DFT results

When L12 scandium trialuminide (cell and coordinates from the r²SCAN meta-GGA) is calculated with PBEsol + Boltzmann transport with a constant relaxation time (remark: the same calculation in r2SCAN missed its lab check on Hall coefficients for a constant mean free path), the ordinary weak-field Hall coefficient at 295 K (negative if electron-like) is -2.68 ×10⁻¹⁰ m³/C.
When a C atom (bonded to 3 H and Ga, and to Ni of the surface) of intact adsorbed GaMe3 on bare, unpassivated NiSi(010) (space group No. 62, Pnma setting, b shortest) (coverage = 0.89/nm2) is calculated with r2SCAN+rVV10 (remark: the thin slab distorts; the surface is metastable, as it has a lower form; at best metastable, as a reacted form is lower), the shortest bond length C-H is 1.09 Å, the longest bond length C-H is 1.10 Å, the bond length C-Ga is 2.22 Å, the bond length C-Ni (to the surface) is 2.10 Å and the height above the adsorbate-free surface's top heavy atom is 2.5 Å.
When SiCl* → Cl* + Si* on Ni-terminated δ-Ni2Si(100) (b < a < c setting) is calculated with harmonic transition-state theory on optB88-vdW//rev-vdW-DF2 (remark: the same calculation in rev-vdW-DF2 missed its lab check on barriers; the saddle is mainly another motion than the bond's breaking), the log10 of the forward rate constant in s⁻¹ (200 °C) is 8.6, the log10 of the forward rate constant in s⁻¹ (300 °C) is 9.2 and the log10 of the forward rate constant in s⁻¹ (400 °C) is 9.7.
When the reaction SiHCl2* → SiCl2* + H* on Si-terminated PtSi(011) (axes b < a < c) is calculated with harmonic transition-state theory on optB88-vdW//rev-vdW-DF2 (remark: the same calculation in rev-vdW-DF2 missed its lab check on barriers), the log10 of the forward rate constant in s⁻¹ (200 °C) is 7.0, the log10 of the forward rate constant in s⁻¹ (300 °C) is 8.0, the log10 of the forward rate constant in s⁻¹ (400 °C) is 8.7 and the log10 of the backward rate constant in s⁻¹ (300 °C, per site at unit coverages) is 5.8.
When the carbon–scandium complex (C_O–Sc_Hf) in baddeleyite-type hafnia (charge +2, at a 3-fold site of O, C1 symmetry, atom: the defect's C, with 2 O, 2 Hf and 1 Sc as neighbours) is calculated with r2SCAN, the single-atom (Einstein) wavenumber (stiffest axis, with all other atoms held) is 885 cm-1, the single-atom (Einstein) wavenumber (middle axis, with all other atoms held) is 714 cm-1 and the single-atom (Einstein) wavenumber (softest axis, with all other atoms held) is 488 cm-1.
When an O atom (of a hydroxyl; neighbours Zn at 2.14 Å (which has 5 O), In at 2.15 Å (6 O), In at 2.57 Å (6 O); H at 0.979 Å; 0.98 Å from the defect) at interstitial H (charge +1; as a hydroxyl; nearest metals Zn at 2.4 Å, In at 2.5 Å, In at 2.7 Å, Ga at 3.0 Å and In at 3.0 Å) in a-InGaZnO (In:Ga:Zn = 3:1:2) (broadened by 1 eV, energy scale aligned to the experimental peak of ZnO) is calculated with LAK with a full core hole on r2SCAN geometries (remark: not checked against measurements; a learned potential made the glass), the peak cross-section of the O K-edge absorption (1st of 3 peaks) is 1.12 Mb, the peak cross-section of the O K-edge absorption (2nd of 3 peaks) is 1.04 Mb and the peak cross-section of the O K-edge absorption (3rd of 3 peaks) is 0.34 Mb.
When the aqueous cleavage of the Ge-H bond of GeH(GeH3)2-H (a cluster model of germanium) by water (helped by NH3) (3 additional explicit water molecules, 1 M etchant, direct pathway without adduct formation) is calculated with ωB97M-V/C-PCM//B3LYP-D4 (remark: this method missed its lab check; the change with temperature is unreliable; ωB97M-V's barriers for Ge and SiGe are far above those from measured etch rates), the log10 of the Eyring rate per bond in s⁻¹ (80 °C, 1 mol/L of etchant) is -10.9.
When the reaction O-H* + MoO2Cl2 → O-MoO2Cl* + HCl at a full inhibitor layer of butylphosphonic acid (bound by BuPO3H2 + OH* → PC4H10O3* + H2O; 5.4 per nm²) on amorphous Al2O3 with 7.2 OH per nm² (1.11 nm² cell) is calculated with optB88-vdW//r2SCAN+rVV10 (remark: not checked against measurements; from a constrained structure, not a true saddle; one patch of a glass that a learned potential made; the reference layer relaxed to a lower form; the slab has a lower form), the transition-state energy (relative to the separated reactants) is 5.34 eV and the activation barrier (from the adsorbed state) is 5.90 eV.